Computed values

isolated neutral Tc–Sb atom pair, lowest electronic state found, positive if the Sb end is positive; scalar-relativistic r2SCAN; dipole moment at R = 1.4 Å: 0.57 D; dipole moment at R = 1.5 Å: 0.77 D; dipole moment at R = 1.6 Å: -0.31 D; dipole moment at R = 1.8 Å: -1.03 D; dipole moment at R = 2 Å: -1.31 D; dipole moment at R = 2.2 Å: -2.46 D
gaseous Ta(NEt)F3; PBE0-D3(BJ); dipole moment: 1.35 D; E$_{HOMO}$: -7.79 eV; calculated H-L gap: 6.96 eV; zero-point correction: 203.2 kJ/mol; standard molar entropy S°_m(298 K): 409 J/(mol K); calculated harmonic wavenumber of the strongest IR absorption band: 675 1/cm
gaseous BaH2, name: barium dihydride; ωB97M-V without VV10//ωB97X-D3(BJ); μ: 7.20 D
gaseous CrO, name: chromium monoxide; ωB97M-V without VV10//ωB97X-D3(BJ); μ: 4.42 D